Calculated properties

Calculations on AlIn₃AsSb₃ in No. 8 with r2SCAN yield an In–neighbour distance averaged over the 4 closest atoms of 2.787 Å and an Al–neighbour distance averaged over the 4 closest atoms of 2.631 Å. With r2SCAN, we obtain for TlIn₃P₂Bi₂ in No. 5 an In–neighbour distance averaged over the 4 closest atoms of 2.744 Å and a Tl–neighbour distance averaged over the 4 closest atoms of 2.803 Å. Calculations on AlIn3S2Se4 in P1 with r2SCAN yield an In–neighbour distance averaged over the 4 closest atoms of 2.577 Å. With HSE06, we obtain for In₃GaS₂Se₄ in No. 1 an In–neighbour distance averaged over the 4 closest atoms of 2.574 Å. Calculations on MgCu₂InGaS₅ in No. 8 with HSE06 yield an In–neighbour distance averaged over the 4 closest atoms of 2.468 Å and a Ga–neighbour distance averaged over the 4 closest atoms of 2.317 Å. With HSE06, we obtain for In₄GaAlP₂As₄ in No. 1 an In–neighbour distance averaged over the 4 closest atoms of 2.607 Å. Calculations on ScIn₃O₄Cl₂Br₂ in No. 42 with r²SCAN+D3(BJ) yield an In–neighbour distance averaged over the 4 closest atoms of 2.192 Å. Calculations on AlInP₂ in No. 8 with r2SCAN yield an In–neighbour distance averaged over the 4 closest atoms of 2.532 Å and an Al–neighbour distance averaged over the 4 closest atoms of 2.395 Å.